At the r2SCAN meta-GGA level, a Ga atom (bonded to 4 O; 3.49 Å from the defect) at an O vacancy with one H 2.6 Å away (charge -1; as H on metal; the missing O was bonded to 3 Ga; the metals nearest to the vacant site are Ga at 1.4 Å, Ga at 1.6 Å, Ga at 2.2 Å, Ga at 3.4 Å and Zn at 3.4 Å) in amorphous Ga-Zn oxide (Ga:Zn = 2:1) (remark: such values missed their lab check; a learned potential made the glass; metals trap two of the electrons; the sign means little, as η is near 1) shows a quadrupole coupling C_Q of ⁷¹Ga of -26.4 MHz and a field-gradient asymmetry η of 0.97.

At the r2SCAN meta-GGA level, a Ga atom (bonded to 4 O at 1.82 to 1.88 Å) in indium gallium oxide (amorphous, 1 In per 2 Ga) (defect-free, melt-quenched sample 7) (remark: such values missed their lab check; a learned potential made the glass) shows a quadrupole coupling C_Q of ⁷¹Ga of -19.5 MHz and a field-gradient asymmetry η of 0.53.